First-principles data

formula	space group	case	method	remark	work function Φ [eV]
TiSi	-	(100) film, about 7 Å thick, with Ta for the outermost Ti	GGA-PBE	-	4.00
(100)-oriented Au1 Li1 O1 surface	No. 139	4.6-Å-thick slab	HSE06+D3(BJ)-ATM	-	5.30
MnNi2Ge2	Cmcm	(001) surface, 9.6 Å film	r²SCAN	doubtful	4.70
(100)-oriented C1 Si1 Ti2 surface	No. 31	8.9-Å-thick slab	PW91	-	3.89